| crystal | symmetry | case | theory | remark | result |
|---|---|---|---|---|---|
| wurtzite GaN | P6₃mc | As_N–Liᵢ pair, charge-state-specific ground-state geometry | DD-r2SCAN | not checked against measurements | minimum eigenvalue of the elastic dipole tensor P(q = +1), electron chemical potential at the VBM (positive for a defect that expands the host) 26.8 eV; intermediate principal value of the elastic dipole tensor (positive = expansive) for charge state +1, Fermi level at the VBM 28.3 eV; highest principal component of the elastic dipole tensor, P_max (charge state +1, Fermi level at the valence band maximum, positive for expansion of the host) 29.3 eV |
| zinc-blende GaP | - | Cd_Ga–V_Ga pair, charge-state-specific ground-state geometry | hybrid DFT (HSE06) | the pair may not be bound; not checked against measurements | minimum eigenvalue of the elastic dipole tensor P(q = -3), electron chemical potential at the VBM (positive for a defect that expands the host) -9.0 eV; intermediate principal value of the elastic dipole tensor (positive = expansive) for charge state -3, Fermi level at the VBM 1.1 eV; highest principal component of the elastic dipole tensor, P_max (charge state -3, Fermi level at the valence band maximum, positive for expansion of the host) 1.4 eV |
| theta-Al2O3 | C2/m | interstitial Pd, in the lowest form on its migration path | DFT (PBEsol) | not checked against measurements | minimum principal component of the elastic dipole tensor for q = 0 (positive = expansive) 13.8 eV; middle principal value of the elastic dipole tensor P_ij at q = 0 (positive = expands the crystal) 23.0 eV; maximum eigenvalue of the elastic dipole tensor P_ij for q = 0 (positive = expansive) 25.3 eV |
| quartz (SiO₂) | P3₂21 | B_Si–N_O pair, charge-state-specific ground-state geometry | DFT (r2SCAN) | the spin is unsure; the supercell may bias an open shell's anisotropy; not checked against measurements | minimum principal component of the elastic dipole tensor for q = 0 (positive = expansive) -2.8 eV; middle principal value of the elastic dipole tensor P_ij at q = 0 (positive = expands the crystal) -2.6 eV; maximum eigenvalue of the elastic dipole tensor P_ij for q = 0 (positive = expansive) 0.0 eV |
| beta-Ga₂O₃ | - | Li_Ga–Si_Ga pair, charge-state-specific ground-state geometry | hybrid DFT (HSE06) | the supercell may bias an open shell's anisotropy; not checked against measurements | minimum eigenvalue of the elastic dipole tensor P(q = +1), electron chemical potential at the VBM (positive for a defect that expands the host) -6.5 eV; intermediate principal value of the elastic dipole tensor (positive = expansive) for charge state +1, Fermi level at the VBM -2.1 eV; highest principal component of the elastic dipole tensor, P_max (charge state +1, Fermi level at the valence band maximum, positive for expansion of the host) -0.2 eV |
| cubic BAs | F4̄3m | La_B–V_B pair, in the lowest-energy configuration along its migration path | DFT (r2SCAN) | not checked against measurements | minimum eigenvalue of the elastic dipole tensor P(q = -3), electron chemical potential at the VBM (positive for a defect that expands the host) 9.3 eV; intermediate principal value of the elastic dipole tensor (positive = expansive) for charge state -3, Fermi level at the VBM 33.7 eV; highest principal component of the elastic dipole tensor, P_max (charge state -3, Fermi level at the valence band maximum, positive for expansion of the host) 34.3 eV |
| wurtzite ZnO | P6₃mc | S_O–V_Zn pair, charge-state-specific ground-state geometry | hybrid DFT (HSE06) | not checked against measurements | minimum eigenvalue of the elastic dipole tensor P(q = -2), electron chemical potential at the VBM (positive for a defect that expands the host) 6.0 eV; intermediate principal value of the elastic dipole tensor (positive = expansive) for charge state -2, Fermi level at the VBM 7.3 eV; highest principal component of the elastic dipole tensor, P_max (charge state -2, Fermi level at the valence band maximum, positive for expansion of the host) 8.1 eV |
| argutite (GeO₂) | - | As_Ge–As_Ge pair, charge-state-specific ground-state geometry | DFT (r2SCAN) | not checked against measurements | minimum principal component of the elastic dipole tensor for q = 0 (positive = expansive) 10.2 eV; middle principal value of the elastic dipole tensor P_ij at q = 0 (positive = expands the crystal) 15.6 eV; maximum eigenvalue of the elastic dipole tensor P_ij for q = 0 (positive = expansive) 21.8 eV |